First-principles data

| Crystal | Symmetry | Case | Functional | Remark | Result |
|---|---|---|---|---|---|
| NbSn3S8 (niobium tin sulfide) | P2/m | ultrathin sheet, 1-layer | HSE06+D3(BJ) | doubtful: the cells may differ in a second way, such as a distortion that only some of them made, so their differences needn't come from the stated change | average DOS within approximately ±0.2 eV of the Fermi level 0.131 states/eV per atom |
| ordered Rb0.5Li0.5Cl(100) slab | P4/nmm | t_film = 9.4 Å | r²SCAN+rVV10 | - | γ_surf 0.29 J m-2 |
| Fe4AlSi3 (iron aluminum silicide) | P4/mmm | - | LDA | - | average DOS within approximately ±0.4 eV of the Fermi level 0.533 states/eV per atom |
| Ti3W intermetallic | Cmcm | - | PBEsol | - | average DOS within approximately ±0.4 eV of the Fermi level 1.515 states/eV per atom |
| ordered Sn0.4Ge0.6Se0.2Te0.8(010) slab | Imm2 | t_film = 12.0 Å | r2SCAN | doubtful: it includes the strain energy of another functional's geometry | γ_surf 0.10 J m-2 |
| ScInS3 (scandium indium sulfide) | P21/m | - | HSE06+D3 | - | me* 0.84 m_e |
| SrN | C2/m | (110) surface, 9.0 Å film | PBEsol | - | average DOS within approximately ±0.2 eV of the Fermi level 0.781 states/eV per atom |
| CuAl8 | - | (100) film, about 8 Å thick ({110} on the underlying cubic axes) | HSE06 | - | average DOS within approximately ±0.2 eV of the Fermi level 0.262 states/eV per atom |